formula  system  method  remark  shortest bond length N-Al [Å]  longest bond length N-Al [Å]  bond length N-Sn (to the adsorbate) [Å]
clean (10-10)-oriented AlN surface  surface N atom (bonded to 3 Al, and to Sn of the adsorbate; 0.1 Å above the adsorbate-free surface's top heavy atom) beside reacted Sn(NMe2)4 (split into C4H12N2Sn (on Al and N), C2H6N (on Al and N) and C2H6N (on Al)), coverage 0.59 per nm²  r2SCAN+rVV10  other products may be lower  1.85  1.88  2.28